First-principles data

Crystal; Space group; Case; Functional; Remark; Result
HfZr3Ir4As4; P-43m; -; r²SCAN0; -; calculated E_gap 1.82 eV
tetragonal ScLiK2I6; #87; -; PBEsol; doubtful; electron band mass 1.72 m_0
tetragonal TaAsO5; #129; uniaxial strain ε = -2.4% along [110]; r2SCAN; doubtful: two programs disagree under PBEsol; "mean nearest-neighbour distance 1.714 Å; maximum first-shell O–neighbour separation r_max 2.161 Å"
trigonal BiPbCsBr6; #149; at the lattice parameters of CsPbBiCl6; HSE06; -; calculated minimum direct energy gap 3.828 eV
rhombohedral ZnCuNiLa; #160; -; LDA; -; "D(E) averaged from about 0.2 eV below to about 0.2 eV above EF 0.705 states/eV per atom; Fermi velocity averaged over the Fermi surface 4.040 10⁵ m/s"
trigonal Cd6S5Se; #164; -; HSE06; -; average volume per atom 20.7 Å3/atom
hexagonal FeRuBaS6; #187; -; LDA; -; ΔHf -0.93 eV per atom
cubic PdPt7; #225; -; HSE06; -; lowest q = 0 optical phonon frequency ν_opt (minus sign if imaginary) 96.71 cm^-1